DFT results

crystal & case & theory & remark & average back-bond ICOHP to Al before surface modification (bonds that stay intact, surface Al that receives 1 added Cl) [eV] & final-state average ICOHP of the unbroken back bonds to Al of surface Al atoms having 1 added Cl neighbours [eV] \\
\hline
initially bare Al(100), after adsorbing 18.9 Cl per nm² & 1.27 nm² cell & r2SCAN+rVV10 & a rebuilt layer, which a real surface needn't reach; from a provisional projection & -1.89 & -2.16 \\